First-principles data

DFT-PBEsol gives FeCo₂Ge₄ (C2/m) (+1.6% equibiaxial strain in (001)) an electronic density of states near the Fermi level (within about 0.2 eV) of 0.580 states/eV per atom, a spin polarization near the Fermi level of -21.36 %, a largest local magnetic moment (spin contribution) of 0.366 μB, a strain energy of 5.202 meV atom⁻¹ and a half-trace of the in-plane stress tensor (compression negative) of 3.475 GPa.
TM predicts that YPdTl (P6̄2m) has an electronic density of states near the Fermi level (within about 0.2 eV) of 0.690 states/eV per atom.
LAK gives MnP-type IrSi (Pnma) (+1.5% uniaxial strain along [010]) an electronic density of states near the Fermi level (within about 0.2 eV) of 0.441 states/eV per atom.
revTPSS predicts that ZrV₂N (Cmmm) (at 15 GPa) has an electronic density of states near the Fermi level (within about 0.2 eV) of 0.868 states/eV per atom and a Fermi-surface average of vF of 2.348 10⁵ m/s.
DFT-PBEsol predicts that NiRuF₆ (P312) (uniaxially strained by -2% along [11̄00]) has an electronic density of states near the Fermi level (within about 0.2 eV) of 0.603 states/eV per atom, a spin polarization near the Fermi level of -99.86 %, a largest local magnetic moment (spin contribution) of 1.689 μB, a strain energy of 1.076 meV atom⁻¹ and a tension-positive uniaxial stress of -1.642 GPa.
WC predicts that ScHf₃C₂Se₂ (P3m1) has an electronic density of states near the Fermi level (within about 0.2 eV) of 0.314 states/eV per atom.
rev-vdW-DF2 gives ZrTiSe₂Te₂ (P3̄m1) an electronic density of states near the Fermi level (within about 0.2 eV) of 0.511 states/eV per atom.
DFT (LDA) gives Mo₃Ru₂Cu₃ (R32) an electronic density of states near the Fermi level (within about 0.2 eV) of 0.663 states/eV per atom.
DFT-PBEsol predicts that Ca₂MnBiO₆ (C2/m) has an electronic density of states near the Fermi level (within about 0.2 eV) of 0.311 states/eV per atom, a spin polarization near the Fermi level of 29.55 % and a largest local magnetic moment (spin contribution) of 2.619 μB.
AM05 gives Ca₃YPt₄ (I4/mmm) an electronic density of states near the Fermi level (within about 0.2 eV) of 0.312 states/eV per atom.
WC predicts that CrRh₄ (I4/m) has an electronic density of states near the Fermi level (within about 0.2 eV) of 1.118 states/eV per atom, a spin polarization near the Fermi level of 16.87 % and a largest local magnetic moment (spin contribution) of 1.842 μB.
MGGAC predicts that ZrNiCuIn (F4̄3m) has an electronic density of states near the Fermi level (within about 0.2 eV) of 0.404 states/eV per atom and a Fermi-surface average of vF of 4.044 10⁵ m/s.
DFT (r2SCAN) predicts that Mn₆BGe₂ (P6̄2m) has an electronic density of states near the Fermi level (within about 0.2 eV) of 0.471 states/eV per atom, a spin polarization near the Fermi level of -36.32 % and a largest local magnetic moment (spin contribution) of 3.369 μB.
DFT-PBEsol predicts that CaCoNiPb2 (P42/mmc) has an electronic density of states near the Fermi level (within about 0.2 eV) of 0.660 states/eV per atom, a spin polarization near the Fermi level of -4.40 % and a largest local magnetic moment (spin contribution) of 0.961 μB.
DFT-PBEsol gives Hf₃Ti₃CoSeS (P6̄) (+1.6% biaxial strain in (0001), no Poisson relaxation) an electronic density of states near the Fermi level (within about 0.2 eV) of 0.620 states/eV per atom, a strain energy of 8.637 meV atom⁻¹ and a half-trace of the in-plane stress tensor (compression negative) of 5.042 GPa.
hybrid DFT (HSE06) predicts that Ru₂NiSn (P4/mmm) has an electronic density of states near the Fermi level (within about 0.2 eV) of 0.494 states/eV per atom and a Fermi-surface average of vF of 4.311 10⁵ m/s.